PBEsol on r2SCAN geometries gives substitutional Mg solute on the Al site at the (0001) growth fault (I1) in AlN (space group P63mc) (charge -1) (remark: not checked against measurements) a dopant segregation energy at the site closest to the fault plane, taken from the side of the polar fault with the lower dopant energy, negative values meaning segregation is favored of 0.206 eV and a dopant segregation energy at the most favorable site near the fault, taken from the side of the polar fault with the lower dopant energy, negative values meaning segregation is favored of 0.008 eV.
r2SCAN+rVV10 gives polar orthorhombic (Pca21) Hf0.5Zr0.5O2 with Ni on 6.25% of the cation sites and compensating vacancies on 3.12% of the O sites (stress-free, one quasi-random Hf15Zr15Ni2O62 cell, uniform polarization reversal through the tetragonal structure) (remark: the tetragonal structure is distorted) an average displacement of the anions with respect to the cations of 0.494 Å and an effective charge of an anion over its travel of -1.97 e.
ωB97M-V//ωB97X-D3(BJ) gives the gas-phase silylation Ti(N(CH3)2)4 + Si2H6 → Ti(N(CH3)2)3(SiH3) + SiH3N(CH3)2 (remark: not checked against measurements) a heat of reaction ΔH at 298 K of 26.0 kJ/mol, a Gibbs free energy of reaction at 100 °C and 1 bar of 20.2 kJ/mol, a Gibbs free energy of reaction at 200 °C and 1 bar of 18.2 kJ/mol, a Gibbs free energy of reaction at 300 °C and 1 bar of 16.1 kJ/mol and a Gibbs free energy of reaction at 400 °C and 1 bar of 14.1 kJ/mol.
HISS gives V_O with 2 added H near the a-SiO2/a-InGaZnO4 interface (2.2 Å into the amorphous InGaZnO4 from interface 1) (remark: one site in one model; a lower structure may be missing; the passivant doesn't stay bonded at the defect; not checked against measurements) an E_bind(2 H) referenced to free atoms, positive for binding, q = +2 for both initial and final states of 5.25 eV.
optB88-vdW//rev-vdW-DF2 gives the bond scission of adsorbed BBB that gives B2* and B* on rhodium (111) (remark: the same calculation in rev-vdW-DF2 missed its lab check) an ETS − EIS, with the adsorbed reactant as initial state of 0.61 eV.
LAK on r2SCAN geometries gives Si3Ge (P-4m2) with Sb on 12.5% of the Ge sites (1.5×10²¹ cm⁻³) (ordered alloy, periodic array of neutral dopants, at the undoped r2SCAN lattice, no spin-orbit coupling) (remark: not checked against measurements) a band velocity at the Fermi surface normalized to the undoped band's (corrected for the dopant array's band folding) of 1.01, an unfolded spectral weight at the Fermi wave vector kF of 98 %, a Sb-projected weight of the band at EF of 9.8 % and a wavefunction weight of the undoped band on the replaced atom at kF of 4.4 %.
scalar-relativistic ωB97M-V predicts that an isolated pair of neutral Cs and Pt atoms (lowest electronic state found, spin-unrestricted) (remark: unlike r2SCAN's) has a Nα − Nβ at R = 0.4 Å of 1.
r2SCAN+rVV10 predicts that single Nb atom on free-standing pristine h-BN monolayer (where it lands, in a periodic sheet of 72 atoms) has a highest occupied level relative to vacuum on the atom side of -3.51 eV and a LUMO energy relative to the vacuum level on the atom's side of -2.13 eV.